Simulation summary

With HSE12, we obtain for Ti3MoCo2Si2Ge (space group Amm2) a DOS within ~0.4 eV of EF of 0.322 states/eV per atom.
Calculations on Ag2CrSe2F (space group Pmmn) (NSP calculation) with r2SCAN meta-GGA yield a DOS within ~0.4 eV of EF of 0.776 states/eV per atom and a ΔE vs. ferromagnetic start of 2139 meV per Cr atom.
Calculations on Ca4Cu8PbGeAs6 (space group I-42m) with vdW-DF yield a DOS within ~0.4 eV of EF of 0.275 states/eV per atom.
With DFT-LDA, we obtain for Ag2SbF8 (space group C2/m) a DOS within ~0.4 eV of EF of 0.277 states/eV per atom.
With DFT (PBEsol), we obtain for Zn4InPbSi2As8 (space group Amm2) (+2% uniaxial strain along [010]) a DOS within ~0.4 eV of EF of 0.310 states/eV per atom, an energy relative to the unstrained structure of 1.678 meV per atom and a σ (uniaxial, tension positive) of 1.423 GPa.
With r2SCAN meta-GGA, we obtain for Zn2SbTi3O8 (space group R-3m) a DOS within ~0.4 eV of EF of 0.359 states/eV per atom, a shear modulus (VRH average) of 63.72 GPa, a Hill-averaged Young's modulus of 168.4 GPa, a single-crystal elastic constant C11 of 223.0 GPa, a single-crystal elastic constant C12 of 114.5 GPa and a single-crystal elastic constant C13 of 108.1 GPa.
With BLYP, we obtain for Ir5Co (space group C2/m) (parallel spin alignment) a DOS within ~0.4 eV of EF of 1.296 states/eV per atom, a DOS spin polarization near EF of 0.62 % and a max. atomic spin moment ms of 1.451 Bohr magnetons.
With r2SCAN meta-GGA, we obtain for Nb8AlCr3Mo4 (space group Pm-3m) (constrained to the Nb8Ta3AlMo4 lattice) a DOS within ~0.4 eV of EF of 0.969 states/eV per atom.
With HISS, we obtain for Mo2WMn6Si3 (space group C2/m) a DOS within ~0.4 eV of EF of 0.071 states/eV per atom.
With TASK, we obtain for CrGaBr2F (space group P4/mmm) (spins alternating (001) planes) a DOS within ~0.4 eV of EF of 0.117 states/eV per atom and a max. atomic spin moment ms of 3.886 Bohr magnetons.
Calculations on NpSi3 (space group P4/mmm) ((001)-plane biaxial strain: +2.4%, cell clamped out of plane) with HSE06 hybrid DFT yield a DOS within ~0.4 eV of EF of 0.421 states/eV per atom, a max. atomic spin moment ms of 3.299 Bohr magnetons, an energy relative to the unstrained structure of 15.29 meV per atom and a mean in-plane stress σ∥ (positive = tensile) of 5.453 GPa.
Calculations on Nb3SnO6 (space group P6_322) with DFT (PBEsol) yield a DOS within ~0.4 eV of EF of 0.425 states/eV per atom.
With DFT (PBEsol), we obtain for BaIrRhO6 (space group P312) a DOS within ~0.4 eV of EF of 0.639 states/eV per atom.
With DFT (PBEsol), we obtain for Ta3Nb3W4Mo4 (space group Amm2) (Amm2 configuration, 50% heteroatomic pairs) a DOS within ~0.4 eV of EF of 0.621 states/eV per atom and a relative energy vs. Cmmm ordering of 0.581 meV per atom.
With r2SCAN meta-GGA, we obtain for Co6Al5Ga3 (space group Pm) (Pm configuration, 42% heteroatomic pairs) a DOS within ~0.4 eV of EF of 0.661 states/eV per atom and a total energy with respect to the Pm configuration with 75% unlike-atom pairs of 3.466 meV per atom.
With MS0, we obtain for Sc3As4 (space group I-43d) a DOS within ~0.4 eV of EF of 0.592 states/eV per atom.